- Mn₄NbZr (P-3m1, trigonal): TASK near-Fermi-level density of states (DOS, window half-width ≈ 0.4 eV) 0.596 states/eV per atom, DOS spin polarization near EF -16.21 %, largest atomic spin magnetic moment 3.673 μ_B
- TaFeSr₂O₆ (Fm-3m, cubic): DFT-PBEsol (remark: not the ground state; doubtful: the moment doesn't fit the electron count, so bands are partly filled on this k-mesh) near-Fermi-level density of states (DOS, window half-width ≈ 0.4 eV) 0.199 states/eV per atom, DOS spin polarization near EF -2.21 %, largest atomic spin magnetic moment 3.807 μ_B
- Co₄Hf₆Si₃Ge₃ (Amm2, orthorhombic): DFT-PBEsol near-Fermi-level density of states (DOS, window half-width ≈ 0.4 eV) 0.734 states/eV per atom, mixing energy relative to Hf₃Co₂Si₃ and Hf₃Co₂Ge₃ in the Cmcm structure 2.731 meV atom⁻¹
- Si₇C (Pm, monoclinic), phosphorus incorporated on the silicon sublattice (site 5 of 7), 7.14% P-doped: DFT-PBEsol near-Fermi-level density of states (DOS, window half-width ≈ 0.4 eV) 0.198 states/eV per atom
- Hf4Zr3C2N5 (P1), neutral Hf-on-Zr antisite (site 2 of 3), 42-atom cell: DFT-PBEsol near-Fermi-level density of states (DOS, window half-width ≈ 0.4 eV) 0.271 states/eV per atom
- InAu₂IrSc₄ (C2/m, monoclinic): hybrid DFT (HSE06) near-Fermi-level density of states (DOS, window half-width ≈ 0.4 eV) 0.460 states/eV per atom
- Y2HfP3 (P-3m1): DFT (r2SCAN) near-Fermi-level density of states (DOS, window half-width ≈ 0.4 eV) 0.239 states/eV per atom
- SrAgAl6 (P4/mmm): WC near-Fermi-level density of states (DOS, window half-width ≈ 0.4 eV) 0.282 states/eV per atom
- Ti₅NbC₆ (P2/m, monoclinic), neutral antisite niobium on the titanium sublattice (site 2 of 3), calculated in a cell of 24 atoms: DFT (LDA) near-Fermi-level density of states (DOS, window half-width ≈ 0.4 eV) 0.258 states/eV per atom
- In₅AuLa (P4/mmm, tetragonal), cadmium incorporated on the indium sublattice (12-fold site), 1/20 substitution: DFT (r2SCAN) near-Fermi-level density of states (DOS, window half-width ≈ 0.4 eV) 0.406 states/eV per atom
- AlTaZrC (P6₃mc, hexagonal): WC near-Fermi-level density of states (DOS, window half-width ≈ 0.4 eV) 0.330 states/eV per atom
- CuSc₃Mg₃Ge₂ (P31m, trigonal): r2SCAN-L near-Fermi-level density of states (DOS, window half-width ≈ 0.4 eV) 0.461 states/eV per atom
- Au₂Nb (P6/mmm, hexagonal), rhenium incorporated on the gold sublattice, 16.7% Re-doped: hybrid DFT (HSE06) near-Fermi-level density of states (DOS, window half-width ≈ 0.4 eV) 0.556 states/eV per atom
- Ba3ScTi2O9 (P-3m1), Sn substituting for Ti, 1 in 4: DFT (r2SCAN) (remark: doubtful) near-Fermi-level density of states (DOS, window half-width ≈ 0.4 eV) 0.494 states/eV per atom, DOS spin polarization near EF -39.22 %, total spin magnetic moment of the cell 1.943 μ_B
- Sn₂Ge₃C (Cm, monoclinic): SOGGA near-Fermi-level density of states (DOS, window half-width ≈ 0.4 eV) 0.163 states/eV per atom
- TiIrSi (Pnma), W substituting for Ti, 1 in 8: r2SCAN+SOC near-Fermi-level density of states (DOS, window half-width ≈ 0.4 eV) 0.544 states/eV per atom
- Si₅C (P2/m, monoclinic), antimony incorporated on the silicon sublattice (site 3 of 5), 1/20 substitution: GFN1-xTB (tight binding) near-Fermi-level density of states (DOS, window half-width ≈ 0.4 eV) 0.270 states/eV per atom
- L12 Co₃Ti (Pm-3m, cubic): DFT (LDA) near-Fermi-level density of states (DOS, window half-width ≈ 0.4 eV) 1.405 states/eV per atom, largest atomic spin magnetic moment 0.001 μ_B
- PtPd₇Ge₄Si₄ (Cm, monoclinic), long dopant–dopant distance: DFT-PBEsol near-Fermi-level density of states (DOS, window half-width ≈ 0.4 eV) 0.266 states/eV per atom, pair interaction energy E_int (negative values indicate attraction) -0.071 eV
- SnAu₄Mg₂ (C2/m, monoclinic), neutral tin vacancy, calculated in a cell of 42 atoms: DFT (r2SCAN) near-Fermi-level density of states (DOS, window half-width ≈ 0.4 eV) 0.289 states/eV per atom
- Ti₃HfC₂N₂ (P4mm, tetragonal), manganese incorporated on the titanium sublattice (site 1 of 3), 1/12 substitution: r2SCAN+rVV10 near-Fermi-level density of states (DOS, window half-width ≈ 0.4 eV) 0.278 states/eV per atom, DOS spin polarization near EF 8.39 %, total spin magnetic moment of the cell 4.202 μ_B, largest atomic spin magnetic moment 3.955 μ_B
- GaAl₃Pd₁₀Mg₂ (Amm2, orthorhombic): DFT (r2SCAN) near-Fermi-level density of states (DOS, window half-width ≈ 0.4 eV) 0.333 states/eV per atom, mixing energy relative to MgPd₅Al₂ and MgPd₅Ga₂ in the I4/mmm structure 0.015 meV atom⁻¹
- Ru₃W₃NbTa₅ (Pm, monoclinic): rev-vdW-DF2 (remark: doubtful: the average over energy may be far from the value at the Fermi level itself, and can even change the other way) near-Fermi-level density of states (DOS, window half-width ≈ 0.4 eV) 0.488 states/eV per atom
- VTi₃C₂ (P6₃/mmc, hexagonal): r2SCAN+rVV10 (remark: doubtful: the cell's symmetry or starting geometry may have kept it from a lower structure) near-Fermi-level density of states (DOS, window half-width ≈ 0.4 eV) 0.688 states/eV per atom
- Zr₂S₃ (C2/m, monoclinic), neutral zirconium vacancy (site 1 of 3), calculated in a cell of 30 atoms: DFT-PBEsol near-Fermi-level density of states (DOS, window half-width ≈ 0.4 eV) 0.355 states/eV per atom
- Zr₂Hf₃Se₆Te₄ (P3m1, trigonal), tantalum incorporated on the zirconium sublattice (site 1 of 2), 1/6 substitution: r2SCAN+D3(BJ) near-Fermi-level density of states (DOS, window half-width ≈ 0.4 eV) 0.252 states/eV per atom
- PtLa₂N₂ (Fmmm, orthorhombic): DFT-PBEsol near-Fermi-level density of states (DOS, window half-width ≈ 0.4 eV) 0.212 states/eV per atom, VRH shear modulus G 58.66 GPa, Young's modulus E in the Hill approximation 153.1 GPa, isotropic Poisson ratio (VRH) 0.305, longitudinal wave speed cL in a polycrystal 4.667 km/s, isotropic aggregate VS 2.471 km/s
- Y₆C₂PS₃ (C2/m, monoclinic), boron incorporated on the carbon sublattice, 1/6 substitution: DFT-PBEsol near-Fermi-level density of states (DOS, window half-width ≈ 0.4 eV) 0.188 states/eV per atom
- Pd₇Y (Fm-3m, cubic), neutral palladium vacancy (next to 10 Pd and 2 Y), calculated in a cell of 32 atoms: HSE12s near-Fermi-level density of states (DOS, window half-width ≈ 0.4 eV) 0.636 states/eV per atom
- Ta4CuGa (I422), Ni substituting for Cu, 1 in 4: DFT (r2SCAN) near-Fermi-level density of states (DOS, window half-width ≈ 0.4 eV) 0.691 states/eV per atom
- Hf₂Ge (I4/mcm, tetragonal), platinum incorporated on the germanium sublattice, 1/8 substitution: SCAN+rVV10 near-Fermi-level density of states (DOS, window half-width ≈ 0.4 eV) 0.612 states/eV per atom
- W2Mo5C7 (P-6m2), Ta substituting for Mo (site 1 of 3), 6.67% Ta: DFT (r2SCAN) near-Fermi-level density of states (DOS, window half-width ≈ 0.4 eV) 0.227 states/eV per atom